* bare Co(0001), surface Co atom (bonded to 9 Co, and to Zn of the adsorbate; level with the adsorbate-free surface's top heavy atom; one of 3 alike) beside the adsorbed product of the step ZnEt* → Zn* + Et* (earlier: ZnEt2 dissociates at its bond to Et), coverage 1.19 per nm²: PBEsol ΔSCF on r²SCAN+rVV10 geometries (remark: its lab check passed, but had no case like this; the product may have lower forms; about the mean of a spin-split line) Co 2p3/2 relative binding energy (substrate line set to zero) -0.16 eV